Calculated properties

| compound | case | functional | remark | result |
|---|---|---|---|---|
| clean Cu(111) | reaction [C4H10O3Si]H* + RuO4 → [C4H10O3Si]ORuO2(OH)* at a full inhibitor layer of butyltrihydroxysilane (bound by Si(nBu)(OH)3 → SiC4H11O3* + ½ H2; 5.4 per nm²), 1.48 nm² supercell, gas pressure 10 Pa | transition-state theory on optB88-vdW//r²SCAN+rVV10 | not checked against measurements; the reference layer relaxed to a lower form; with estimated vibrations | Arrhenius activation energy of the reaction from the adsorbed state (250 °C) 1.20 eV; log10 of the rate constant of the reaction from the adsorbed state in s⁻¹ (250 °C) 0.0; log10 of the reverse rate constant in s⁻¹ (250 °C) -2.0; log10 of the reaction probability per collision (250 °C) -11.7 |
| chlorinated monoclinic HfO$_2$($\bar{1}$11) surface with 2.3 terminal and 6.9 bridging Cl atoms per nm² | reaction Ru(tmm)(CO)3 → Ru(tmm)(CO)2* + CO (Ru(tmm)(CO)3 = tricarbonyl(trimethylenemethane)ruthenium), 1.31 nm² supercell, gas pressure 10 Pa | transition-state theory on rev-vdW-DF2//r²SCAN+rVV10 | this method missed its lab check on sticking probabilities; includes the strain of a crowded layer | Arrhenius activation energy of the reaction from the adsorbed state (250 °C) 1.83 eV; log10 of the rate constant of the reaction from the adsorbed state in s⁻¹ (250 °C) -3.5; log10 of the reverse rate constant in s⁻¹ (250 °C) 7.9; log10 of the reaction probability per collision (250 °C) -17.4 |
| a-SiO$_2$ slab with 4.1 surface OH per nm² | reaction [C4H12NSi]* + CoCp(CO)2 → [C4H12NSi]Co(C5H5)(CO)* + CO (CoCp(CO)2 = dicarbonyl(cyclopentadienyl)cobalt) at a full inhibitor layer of bis(dimethylamino)dimethylsilane (bound by SiMe2(NMe2)2 + H* → SiC4H12N* + C2H7N; 2.1 per nm²), 1.45 nm² supercell, gas pressure 10 Pa | transition-state theory on r²SCAN+rVV10 | not checked against measurements; one patch of a glass that a learned potential made; the slab has a lower form; with estimated vibrations | Arrhenius activation energy of the reaction from the adsorbed state (250 °C) 2.00 eV; log10 of the prefactor of the reaction from the adsorbed state in s⁻¹ (250 °C) 12.8; log10 of the rate constant of the reaction from the adsorbed state in s⁻¹ (250 °C) -6.5; log10 of the reverse rate constant in s⁻¹ (250 °C) 11.9; Arrhenius activation energy of desorption of the gaseous product (250 °C) 0.20 eV; log10 of the prefactor of desorption of the gaseous product in s⁻¹ (250 °C) 14.8 |
| bare (100) face of TiN | reaction [C4H7O2]* + MoCl5 → Cl* + [C4H7O2]MoCl4* at a full inhibitor layer of butanoic acid (bound by nPrCOOH → C4H7O2* + ½ H2; 5.6 per nm²), 1.78 nm² supercell, gas pressure 10 Pa | transition-state theory on optB88-vdW//r²SCAN+rVV10 | not checked against measurements; each molecule is taken to wait as the bound ion; from a constrained structure, not a true saddle; the adsorbed precursor is ionized, so this holds only at about one per cell; with estimated vibrations | Arrhenius activation energy of the reaction from the adsorbed state (400 °C) 3.66 eV; log10 of the rate constant of the reaction from the adsorbed state in s⁻¹ (400 °C) -16.7 |
| clean W(110) | reaction HfCl4 → HfCl3* + Cl* at a full inhibitor layer of butanethiol (bound by BuSH → C4H9S* + ½ H2; 6.1 per nm²), 1.48 nm² supercell, gas pressure 10 Pa | transition-state theory on r²SCAN+rVV10 | not checked against measurements; from a constrained structure, not a true saddle; the top may be a constrained point on the way into the layer; with estimated vibrations | Arrhenius activation energy of the reaction from the adsorbed state (250 °C) 3.71 eV; log10 of the prefactor of the reaction from the adsorbed state in s⁻¹ (250 °C) 11.6; log10 of the rate constant of the reaction from the adsorbed state in s⁻¹ (250 °C) -24.1; log10 of the reaction probability per collision (250 °C) -38.7 |
| Ru(0001), with a quarter layer of O in hcp hollows (2×2) | reaction MoCl5 → MoCl4* + Cl* at a full inhibitor layer of (dimethylamino)trimethylsilane (bound by SiMe3(NMe2) → SiC3H9* + C2H6N*; 1.1 per nm²), less one molecule per cell,, 1.76 nm² cell, gas at 10 Pa | transition-state theory on optB88-vdW//r²SCAN+rVV10 | not checked against measurements; an unconfirmed saddle; other bonds change too; with estimated vibrations | Arrhenius activation energy of the reaction from the adsorbed state (400 °C) 0.49 eV; log10 of the rate constant of the reaction from the adsorbed state in s⁻¹ (400 °C) 9.6; log10 of the reverse rate constant in s⁻¹ (400 °C) 7.8; log10 of the forward rate per site in s⁻¹, ignoring the reverse reaction (400 °C) 4.1 |
| wurtzite CoO(0001) with 5.7 bridging OH per nm² (a model of native cobalt oxide) | reaction O-H* + Ru(tmm)(CO)3 → O-Ru(CO)3(tmm·H)* (Ru(tmm)(CO)3 = tricarbonyl(trimethylenemethane)ruthenium) at a full inhibitor layer of butanethiol (bound by BuSH + OH* → C4H9S* + H2O; 5.7 per nm²), less one molecule per cell,, 1.40 nm² supercell, gas pressure 10 Pa | transition-state theory on rev-vdW-DF2//r²SCAN+rVV10 | not checked against measurements; a higher saddle may lie on the way; from a constrained structure, not a true saddle; this method nearly closes the oxide's gap; with estimated vibrations | Arrhenius activation energy of the reaction from the adsorbed state (250 °C) 3.29 eV; log10 of the rate constant of the reaction from the adsorbed state in s⁻¹ (250 °C) -18.8; log10 of the reaction probability per collision (250 °C) -33.4 |
| Mo native oxide, modeled as a-MoO$_3$ with 4.1 OH/nm² | reaction O-H* + MoO2Cl2 → O-MoO2Cl* + HCl at a full inhibitor layer of pyridine (bound by pyridine → C5H4N* + H*; 2.0 per nm²), 1.46 nm² supercell, gas pressure 10 Pa | transition-state theory on HSE06-D3(BJ)//r²SCAN+rVV10 | not checked against measurements; a structure isn't fully relaxed; from a constrained structure, not a true saddle; its electronic state is in doubt; one patch of a glass that a learned potential made; with estimated vibrations | Arrhenius activation energy of the reaction from the adsorbed state (400 °C) 0.71 eV; log10 of the rate constant of the reaction from the adsorbed state in s⁻¹ (400 °C) 7.4 |